DFT results

When random vacancies on the Ta sublattice of TaN in Fm3̄m, cubic (5.8 defects per 100 lattice sites, i.e. 12% of the Ta sublattice) is calculated with DFT (PBEsol) (remark: the perfect host distorts too; part may come from the host's own distortion), the root mean square deviation (RMSD) of atomic positions from the lattice sites is 0.15 Å and the largest principal strain against the perfect crystal at equal volume (in any cell, uncertain by up to 2 points) is 1.0 %.
When randomly distributed substitutional O on N sites in ZrN in Fm3̄m, cubic (12.0 defects per 100 lattice sites, i.e. 24% of the N sublattice) is calculated with DFT (PBEsol), the root mean square deviation (RMSD) of atomic positions from the lattice sites is 0.05 Å and the largest principal strain against the perfect crystal at equal volume (in any cell, uncertain by up to 2 points) is 0.2 %.
We ran DFT (PBEsol) on a random distribution of interstitial carbon in ScAl₃ in Pm3̄m, cubic (c = 12.0/100 per lattice site) and found that its root mean square deviation (RMSD) of atomic positions from the lattice sites is 0.10 Å, its largest principal strain against the perfect crystal at equal volume (in any cell, uncertain by up to 2 points) is 0.7 %, its average number of Al neighbors per interstitial atom is 4 and its average number of Sc neighbors per interstitial atom is 2.
We ran DFT (PBEsol) on randomly distributed substitutional Zr on Al sites in ZrAl₃ in I4/mmm, tetragonal (D0_23 structure, 5.8 defects per 100 lattice sites, i.e. 8% of the Al sublattice) and found that its root mean square deviation (RMSD) of atomic positions from the lattice sites is 0.09 Å and its largest principal strain against the perfect crystal at equal volume (in any cell, uncertain by up to 2 points) is 1.1 %.
When randomly distributed substitutional Si on W sites in W₅Si₃ in I4/mcm, tetragonal (6.2 defects per 100 lattice sites, i.e. 10% of the W sublattice) is calculated with DFT (PBEsol), the root mean square deviation (RMSD) of atomic positions from the lattice sites is 0.15 Å and the largest principal strain against the perfect crystal at equal volume (in any cell, uncertain by up to 2 points) is 0.6 %.
When a random distribution of interstitial nitrogen in AlRu in Pm3̄m, cubic (c = 11.8/100 per lattice site) is calculated with DFT (PBEsol), the root mean square deviation (RMSD) of atomic positions from the lattice sites is 0.19 Å, the largest principal strain against the perfect crystal at equal volume (in any cell, uncertain by up to 2 points) is 1.5 %, the average number of Al neighbors per interstitial atom is 2 and the average number of Ru neighbors per interstitial atom is 3.9.
We ran DFT (PBEsol) on randomly distributed substitutional Co on Si sites in CoSi in P2₁3, cubic (12.0 per 100 lattice sites, i.e. 24% of the Si sublattice, ferromagnetic initialization) and found that its root mean square deviation (RMSD) of atomic positions from the lattice sites is 0.10 Å and its largest principal strain against the perfect crystal at equal volume (in any cell, uncertain by up to 2 points) is 0.8 %.
When random vacancies on the Al sublattice of Al₃Ru₂ in I4/mmm, tetragonal (3.0 defects per 100 lattice sites, i.e. 5% of the Al sublattice) is calculated with DFT (PBEsol), the root mean square deviation (RMSD) of atomic positions from the lattice sites is 0.08 Å and the largest principal strain against the perfect crystal at equal volume (in any cell, uncertain by up to 2 points) is 0.4 %.
When randomly distributed substitutional S on C sites in TaC in Fm3̄m, cubic (12.0 defects per 100 lattice sites, i.e. 24% of the C sublattice) is calculated with DFT (PBEsol), the root mean square deviation (RMSD) of atomic positions from the lattice sites is 0.23 Å and the largest principal strain against the perfect crystal at equal volume (in any cell, uncertain by up to 2 points) is 1.1 %.
When a random distribution of interstitial hydrogen in NiSi in Pnma, orthorhombic (c = 12.0/100 per lattice site) is calculated with DFT (PBEsol), the root mean square deviation (RMSD) of atomic positions from the lattice sites is 0.07 Å, the largest principal strain against the perfect crystal at equal volume (in any cell, uncertain by up to 2 points) is 1.2 %, the average number of Si neighbors per interstitial atom is 2 and the average number of Ni neighbors per interstitial atom is 3.
We ran DFT (PBEsol) on randomly distributed substitutional Ge on Si sites in TiSi₂ in Fddd, orthorhombic (6.2 defects per 100 lattice sites, i.e. 9% of the Si sublattice) and found that its root mean square deviation (RMSD) of atomic positions from the lattice sites is 0.03 Å and its largest principal strain against the perfect crystal at equal volume (in any cell, uncertain by up to 2 points) is 0.2 %.
When randomly distributed substitutional Si on Co sites in Co in P6₃/mmc, hexagonal (3.1 per 100 host sites, ferromagnetic initial configuration) is calculated with DFT (PBEsol), the root mean square deviation (RMSD) of atomic positions from the lattice sites is 0.01 Å and the largest principal strain against the perfect crystal at equal volume (in any cell, uncertain by up to 2 points) is 0.2 %.
We ran DFT (PBEsol) on random vacancies on the Si sublattice of PtSi in Pnma, orthorhombic (12.0 defects per 100 lattice sites, i.e. 24% of the Si sublattice) (remark: the perfect host distorts too; part may come from the host's own distortion; a cell changed shape, which a film might not allow) and found that its root mean square deviation (RMSD) of atomic positions from the lattice sites is 0.21 Å and its largest principal strain against the perfect crystal at equal volume (in any cell, uncertain by up to 2 points) is 5.9 %.
We ran DFT (PBEsol) on randomly placed Si atoms on Pt sites in Pt2Si in I4/mmm (6.1 per 100 lattice sites, or 9% of the Pt sites) (remark: even the perfect host changes shape in PBEsol, so it may not keep this structure; many defects may have changed form on relaxing; a cell changed shape, which a film might not allow) and found that its root mean square deviation (RMSD) of atomic positions from the lattice sites is 0.17 Å and its largest principal strain against the perfect crystal at equal volume (in any cell, uncertain by up to 2 points) is 4.6 %.
When antisite mixing between the sublattices of Rh₂Si in Pnma, orthorhombic (long-range order parameter S = 0.74, with 1 fully ordered and 0 fully disordered) is calculated with DFT (PBEsol) (remark: the perfect host distorts too), the root mean square deviation (RMSD) of atomic positions from the lattice sites is 0.33 Å and the largest principal strain against the perfect crystal at equal volume (in any cell, uncertain by up to 2 points) is 2.5 %.
We ran DFT (PBEsol) on a random distribution of interstitial boron in Rh in Fm3̄m, cubic (c = 12.0/100 per lattice site) and found that its root mean square deviation (RMSD) of atomic positions from the lattice sites is 0.12 Å, its largest principal strain against the perfect crystal at equal volume (in any cell, uncertain by up to 2 points) is 0.2 % and its average number of Rh neighbors per interstitial atom is 6.
When randomly placed Al atoms on Ir sites in Al3Ir in P63/mmc (6.2 per 100 lattice sites, or 25% of the Ir sites) is calculated with DFT (PBEsol) (remark: the perfect host distorts too; the lattice partly rebuilt itself on relaxing; a cell changed shape, which a film might not allow), the root mean square deviation (RMSD) of atomic positions from the lattice sites is 0.56 Å and the largest principal strain against the perfect crystal at equal volume (in any cell, uncertain by up to 2 points) is 3.1 %.
We ran DFT (PBEsol) on a random distribution of interstitial oxygen in NiSi₂ in Fm3̄m, cubic (c = 5.8/100 per lattice site) (remark: not fully relaxed) and found that its root mean square deviation (RMSD) of atomic positions from the lattice sites is 0.23 Å, its largest principal strain against the perfect crystal at equal volume (in any cell, uncertain by up to 2 points) is 1.2 %, its average number of Si neighbors per interstitial atom is 2 and its average number of Ni neighbors per interstitial atom is 1.
We ran DFT (PBEsol) on randomly placed Ge atoms on Si sites in WSi2 in I4/mmm (12.2 per 100 lattice sites, or 18% of the Si sites) and found that its root mean square deviation (RMSD) of atomic positions from the lattice sites is 0.03 Å and its largest principal strain against the perfect crystal at equal volume (in any cell, uncertain by up to 2 points) is 0.2 %.
When random vacancies on the Al sublattice of AlIr in Pm3̄m, cubic (2.8 defects per 100 lattice sites, i.e. 6% of the Al sublattice) is calculated with DFT (PBEsol), the root mean square deviation (RMSD) of atomic positions from the lattice sites is 0.04 Å and the largest principal strain against the perfect crystal at equal volume (in any cell, uncertain by up to 2 points) is 0.1 %.
When antisite mixing between the sublattices of Pd₂Si in P6̄2m, hexagonal (long-range order parameter S = 0.90, with 1 fully ordered and 0 fully disordered) is calculated with DFT (PBEsol) (remark: part may come from the host's own distortion; a cell changed shape, which a film might not allow), the root mean square deviation (RMSD) of atomic positions from the lattice sites is 0.43 Å and the largest principal strain against the perfect crystal at equal volume (in any cell, uncertain by up to 2 points) is 4.2 %.
We ran DFT (PBEsol) on antisite mixing between the sublattices of YAl₂ in Fd3̄m, cubic (long-range order parameter S = 0.01, with 1 fully ordered and 0 fully disordered) (remark: the lattice partly rebuilt itself on relaxing; a cell changed shape, which a film might not allow) and found that its root mean square deviation (RMSD) of atomic positions from the lattice sites is 1.4 Å and its largest principal strain against the perfect crystal at equal volume (in any cell, uncertain by up to 2 points) is 4.1 %.
We ran DFT (PBEsol) on randomly distributed substitutional B on Si sites in CoSi₂ in Fm3̄m, cubic (5.8 defects per 100 lattice sites, i.e. 9% of the Si sublattice) (remark: many defects may have changed form on relaxing) and found that its root mean square deviation (RMSD) of atomic positions from the lattice sites is 0.26 Å and its largest principal strain against the perfect crystal at equal volume (in any cell, uncertain by up to 2 points) is 1.5 %.
When random vacancies on the Rh sublattice of RhSi in Pnma, orthorhombic (3.0 defects per 100 lattice sites, i.e. 6% of the Rh sublattice) is calculated with DFT (PBEsol), the root mean square deviation (RMSD) of atomic positions from the lattice sites is 0.06 Å and the largest principal strain against the perfect crystal at equal volume (in any cell, uncertain by up to 2 points) is 1.5 %.